compound  system  functional  remark  result
Cl interstitial in an amorphous In-Ga mixed oxide (In:Ga = 2:1 by moles of metal)  charge -1, as a chloride ion, with Cl bonded to Ga at 2.33 Å, In at 2.64 Å, In at 2.92 Å  r2SCAN meta-GGA  a learned potential made the glass  wavenumber of the highest harmonic normal mode of the defect in a frozen host 289 1/cm; Bader charge q_Bader of that Cl -0.65 e
Cl_O in amorphous Ga-Zn oxide (Ga:Zn = 2:1)  charge +1, as a chloride ion, with Cl bonded to Ga at 2.31 Å, Zn at 2.54 Å, Ga at 2.69 Å  r2SCAN meta-GGA  a learned potential made the glass  wavenumber of the highest harmonic normal mode of the defect in a frozen host 284 1/cm; Bader charge q_Bader of that Cl -0.66 e
substitutional fluorine impurity (F_O) in amorphous In-Ga-Zn-O of composition In:Ga:Zn = 2:2:1  charge -1, as a fluoride ion, with two electrons trapped near it, with F bonded to Ga at 1.81 Å  r2SCAN meta-GGA  a learned potential made the glass; in a larger cell the conduction band may take its electrons  wavenumber of the highest harmonic normal mode of the defect in a frozen host 502 1/cm; Bader charge q_Bader of that F -0.79 e
single H2O inserted into amorphous In-Ga-Zn oxide (2:1:3 cation ratio) as an intact molecule or an OH pair  charge 0, as two hydroxyls, with O bonded to Zn at 2.03 Å, Zn at 2.23 Å, In at 2.27 Å, and O bonded to Ga at 1.89 Å, Zn at 1.99 Å, Zn at 2.20 Å  r2SCAN meta-GGA  a learned potential made the glass  wavenumber of the highest harmonic normal mode of the defect in a frozen host 3591 1/cm; mean q_Bader of that O -1.29 e